Computed values

Calculations on Hf3 Zn2 in No. 123 with r2SCAN yield a reflectance at 450 nm of 55 %, a reflectance at 550 nm of 54 %, a reflectance at 633 nm of 54 % and a reflectance at 650 nm of 54 %. Calculations on Ir2 Sn2 Sr1 in No. 139 with r2SCAN yield a reflectance at 450 nm of 39 %, a reflectance at 550 nm of 41 %, a reflectance at 633 nm of 47 % and a reflectance at 650 nm of 47 %. Calculations on Au2 Eu1 Si2 in No. 139 with r2SCAN yield a reflectance at 450 nm of 48 %, a reflectance at 550 nm of 45 %, a reflectance at 633 nm of 44 % and a reflectance at 650 nm of 44 %. Calculations on Au1 Sr1 in No. 63 with r2SCAN yield a reflectance at 450 nm of 33 %, a reflectance at 550 nm of 44 %, a reflectance at 633 nm of 57 % and a reflectance at 650 nm of 59 %.